At the HSE06-D3(BJ)//r²SCAN+rVV10 level, the etch step (*Ge)GeI3 → *GeI + GeI2(g) (GeI2 leaving; once the site has reacted with 2 HI) on Ge(100)(2×1) with two H atoms per dimer (one on each Ge) (lateral cell size: 1.28 nm²) (remark: not checked against measurements; may include the relief of strain in an etched pit) shows a reaction energy to the adsorbed final state, before desorption of 0.32 eV.
According to r²SCAN+rVV10//rev-vdW-DF2, NHN(ads) → NH(ads) + N(ads) on the Pt(111) surface (remark: not checked against measurements) has a Δ$_r$E for separately adsorbed species of -0.96 eV.
At the rev-vdW-DF2 level, the reaction Hf(NH2)CpCl2* → Hf(NH2)CpCl* + Cl* on Hf/N-terminated HfN(100) (remark: this method puts whole depositions too far uphill) shows a Δ$_r$E for separately adsorbed species of 0.13 eV.
At the optB88-vdW//rev-vdW-DF2 level, the reaction HI* → H* + I* on Rh(111) precovered with 7.0 Cl per nm² (1.01 nm² cell) (remark: not checked against measurements; an adsorbed state may be short-lived) shows a Δ$_r$E for separately adsorbed species of -0.85 eV.
According to optB88-vdW//rev-vdW-DF2, the reaction Zr(N(CH3)2)3* → Zr(N(CH3)2)2* + N(CH3)2* on Al-terminated D023-ZrAl3(110) (remark: this method puts whole depositions too far uphill) has a Δ$_r$E for separately adsorbed species of -0.48 eV.
According to optB88-vdW//rev-vdW-DF2, breakdown of HCOOH* into HCO* and OH* on an Ir(111) surface carrying a preadsorbed Cl layer of 7.8 atoms per nm² (periodic surface cell of 1.03 square nanometres) (remark: not checked against measurements; the layer rearranges into a higher form than its reference, and a lower one may exist; the search may have missed a lower arrangement of the layer) has a Δ$_r$E for separately adsorbed species of 0.63 eV.
According to rev-vdW-DF2, the surface reaction SiH$_3$N(CH$_3$)$_2$_ads → SiH$_2$N(CH$_3$)$_2$_ads + H_ads on CoSi$_2$(110), Co/Si termination (remark: not checked against measurements; an adsorbed state has a lower form, perhaps behind a barrier) has a Δ$_r$E for separately adsorbed species of -0.78 eV.
According to ωB97M-V//r²SCAN+rVV10 with a CCSD(T) cluster correction, the etch step (*O)3Si(OH) + HF(g) + NH3(g) → (*O)3SiF + H2O(g) + NH3(g) (HF replacing OH, with NH3 as the proton's relay) on α-cristobalite SiO2(101) with 4.9 single silanols per nm² (1.63 nm² cell) (remark: not checked against measurements) has a reaction energy from the separated reactants to the separated products of -0.33 eV, a reaction energy to the adsorbed products, referenced to the separated reactants, excluding desorption of -1.27 eV and a combined desorption energy of the two gas-phase products of 0.94 eV.
At the rev-vdW-DF2 level, the reaction Al(C2H5)2Cl* → Al(C2H5)2* + Cl* on Al/Cu-terminated θ-CuAl2(101) (remark: this method puts whole depositions too far uphill) shows a Δ$_r$E for separately adsorbed species of 0.17 eV.
At the optB88-vdW//rev-vdW-DF2 level, the reaction Mo(NH2)(CO)4* → Mo(NH2)(CO)3* + CO* on Mo/N-terminated β-Mo2N(001) (remark: this method puts whole depositions too far uphill; a ligand is bound by another atom than usual) shows a Δ$_r$E for separately adsorbed species of 0.11 eV.
According to optB88-vdW//rev-vdW-DF2, OH(ads) → H(ads) + O(ads) on Ru(10$\bar{1}$5) with 8.9 O atoms per nm² preadsorbed (periodic surface cell of 1.35 square nanometres) (remark: not checked against measurements; the layer rearranges into a higher form than its reference, and a lower one may exist; the search may have missed a lower arrangement of the layer) has a Δ$_r$E for separately adsorbed species of 0.68 eV.
At the rev-vdW-DF2 level, the decomposition of SiH$_2$I$_2$* to SiH$_2$I* + I* over Ni/Si-terminated NiSi(111) in the presence of coadsorbed PF$_3$ (2.6 nm⁻²) (periodic surface cell of 1.16 square nanometres) (remark: not checked against measurements; it may split as it lands) shows a Δ$_r$E for separately adsorbed species of -1.54 eV.